Simulation summary

Compound  Symmetry  Case  Functional  Remark  Result
Co3 Ni3 Pt2  R-3m, No. 166  -  PBEsol  -  DOS near E<sub>F</sub> (about ±0.2 eV) 1.517 states/eV per atom; spin polarization near the Fermi level -72.52 %; largest atomic spin magnetic moment 1.929 μ_B
2H-NbSe<sub>2</sub>  -  +2% strain along [11-20], no Poisson relaxation  TPSS  -  DOS near E<sub>F</sub> (about ±0.2 eV) 0.969 states/eV per atom
Cr1 Mo1 N2  P4/mmm, No. 123  under 3 GPa  PBEsol  -  DOS near E<sub>F</sub> (about ±0.2 eV) 0.734 states/eV per atom; ⟨v<sub>F</sub>⟩ 3.835 10⁵ m/s; spin polarization near the Fermi level 7.76 %; largest atomic spin magnetic moment 2.234 μ_B
hexagonal diamond Sn  P6<sub>3</sub>/mmc, No. 194  -  rSCAN  -  DOS near E<sub>F</sub> (about ±0.2 eV) 0.029 states/eV per atom
TaTi2S2Se4  P3m1  -  LDA  -  DOS near E<sub>F</sub> (about ±0.2 eV) 0.467 states/eV per atom
Cr3Mo3Ge2  R32  -  r2SCAN+rVV10  -  DOS near E<sub>F</sub> (about ±0.2 eV) 0.636 states/eV per atom
Ni1 Pd1 Sb2 Yb2  P-4m2, No. 115  -  HSE06  4f moments left out  DOS near E<sub>F</sub> (about ±0.2 eV) 0.532 states/eV per atom; largest atomic spin magnetic moment 0.001 μ_B
Nb1 Ti1 Zn4  F-43m, No. 216  ε<sub>biax</sub> = -4.5% in the (001) plane, all other strains zero  LDA  -  DOS near E<sub>F</sub> (about ±0.2 eV) 1.033 states/eV per atom
FeCo4Si  C2/m  -  PBEsol  -  DOS near E<sub>F</sub> (about ±0.2 eV) 0.883 states/eV per atom; spin polarization near the Fermi level -46.01 %; largest atomic spin magnetic moment 2.571 μ_B
O  I4/mmm  at 4 GPa  r2SCAN+D3(BJ)  -  DOS near E<sub>F</sub> (about ±0.2 eV) 0.355 states/eV per atom; ⟨v<sub>F</sub>⟩ 6.024 10⁵ m/s
Eu1 Se2  I4/mmm, No. 139  -  r2SCAN  doubtful  DOS near E<sub>F</sub> (about ±0.2 eV) 1.301 states/eV per atom
La2 Mn1 Ni3 Sn4  P-4m2, No. 115  -  LDA  not the ground state  DOS near E<sub>F</sub> (about ±0.2 eV) 0.686 states/eV per atom; spin polarization near the Fermi level -0.69 %; largest atomic spin magnetic moment 3.248 μ_B
Mg3 Ti1 Zr2  P4/mmm, No. 123  -  HSE12s  -  DOS near E<sub>F</sub> (about ±0.2 eV) 0.557 states/eV per atom
Pt1 V1  P4/nmm, No. 129  -  PBEsol  -  DOS near E<sub>F</sub> (about ±0.2 eV) 0.856 states/eV per atom; ⟨v<sub>F</sub>⟩ 3.483 10⁵ m/s
AsTe  Fm-3m  +0.5% uniaxial strain along [001]  HISS+SOC  -  DOS near E<sub>F</sub> (about ±0.2 eV) 0.447 states/eV per atom; ⟨v<sub>F</sub>⟩ 16.40 10⁵ m/s; strain energy per atom 0.247 meV/atom; uniaxial stress (+ tensile, − compressive) 0.723 GPa
TaMoAsP  Imm2  -  r2SCAN  -  DOS near E<sub>F</sub> (about ±0.2 eV) 0.357 states/eV per atom; ⟨v<sub>F</sub>⟩ 5.045 10⁵ m/s
Cd3SiO  Imma  on the lattice of Ca3SiO  PBEsol  -  DOS near E<sub>F</sub> (about ±0.2 eV) 0.209 states/eV per atom
Ag3 Pt2  I4/mmm, No. 139  -  PBEsol+SOC  -  DOS near E<sub>F</sub> (about ±0.2 eV) 0.533 states/eV per atom
Ag1 Au3 Cr2 Pt2  Fmmm, No. 69  -  r2SCAN  -  DOS near E<sub>F</sub> (about ±0.2 eV) 0.498 states/eV per atom; spin polarization near the Fermi level 73.44 %; isotropic shear modulus μ (Hill approximation) 50.81 GPa; polycrystalline Young's modulus (Hill) 137.9 GPa; largest atomic spin magnetic moment 3.835 μ_B; Poisson's ratio (Voigt–Reuss–Hill average) 0.357
La4 Se3 Sn1  I4/mmm, No. 139  -2.25% strain along [110], no Poisson relaxation  r2SCAN-L  -  DOS near E<sub>F</sub> (about ±0.2 eV) 0.451 states/eV per atom
Ag1 Al1  Pm-3m, No. 221  -  PBEsol  -  DOS near E<sub>F</sub> (about ±0.2 eV) 0.444 states/eV per atom; ⟨v<sub>F</sub>⟩ 8.003 10⁵ m/s
As1 In2 N1  R3m, No. 160  -  PBEsol  -  DOS near E<sub>F</sub> (about ±0.2 eV) 0.195 states/eV per atom
Ge1 Y1 Zr1  P4/nmm, No. 129  -  PBEsol  -  DOS near E<sub>F</sub> (about ±0.2 eV) 0.899 states/eV per atom; isotropic shear modulus μ (Hill approximation) 45.89 GPa; polycrystalline Young's modulus (Hill) 117.4 GPa; elastic constant C<sub>11</sub> 131.2 GPa; elastic constant C<sub>12</sub> 77.30 GPa; elastic constant C<sub>13</sub> 49.30 GPa
Ga1 Ni5 Se2  I4/mmm, No. 139  -1% equibiaxial strain in (001)  TASK  -  DOS near E<sub>F</sub> (about ±0.2 eV) 0.489 states/eV per atom